| Compound | Case | Functional | Remark | Result |
|---|---|---|---|---|
| a-HfO₂ with an OH site density of 6.7 sites/nm² | reaction O-H* + SiMe2(nOct)(NMe2) → O-SiMe2(nOct)* + HNMe2 (SiMe2(nOct)(NMe2) = (dimethylamino)dimethyl(octyl)silane), cell footprint 2.39 nm², gas pressure set to 10 Pa | transition-state theory on r²SCAN+rVV10 | this method missed its lab check on sticking probabilities; a lower path may exist; one patch of a glass that a learned potential made | log10 of the reverse rate constant in s⁻¹ (250 °C) -5.2; log10 of the reaction probability per collision (250 °C) -8.8 |
| clean (100) surface of TiN | reaction Mo(CO)6 → Mo(CO)5* + CO* at a full inhibitor layer of ethanol (bound by EtOH → C2H5O* + ½ H2; 6.7 per nm²), less one molecule per cell,, cell footprint 1.78 nm², gas pressure set to 10 Pa | transition-state theory on optB88-vdW//r²SCAN+rVV10 | not checked against measurements; a product has no bond to the surface, and might desorb; with estimated vibrations | log10 of the reverse rate constant in s⁻¹ (250 °C) 9.3 |
| pristine W(110) | reaction Ta(NtBu)(NMe2)3 → C10H26N4Ta* + H* (by C-H scission; Ta(NtBu)(NMe2)3 = (tert-butylimido)tris(dimethylamido)tantalum) at a full inhibitor layer of aniline (bound by aniline → C6H6N* + ½ H2; 2.7 per nm²), cell footprint 1.48 nm², gas pressure set to 10 Pa | transition-state theory on r²SCAN+rVV10 | not checked against measurements; a product has no bond to the surface, and might desorb; an unconfirmed saddle; the inhibitors move aside, over an unknown barrier; with estimated vibrations | log10 of the reverse rate constant in s⁻¹ (250 °C) 7.9 |
| pristine Ru(0001) | reaction RuO4 → RuO3* + O* at a full inhibitor layer of (dimethylamino)dimethyl(octyl)silane (bound by SiMe2(nOct)(NMe2) → SiC12H28N* + ½ H2; 1.9 per nm²), cell footprint 1.57 nm², gas pressure set to 10 Pa | transition-state theory on rev-vdW-DF2//r²SCAN+rVV10 | not checked against measurements; an unconfirmed saddle; its electronic state is in doubt; with estimated vibrations | log10 of the reverse rate constant in s⁻¹ (250 °C) 12.0 |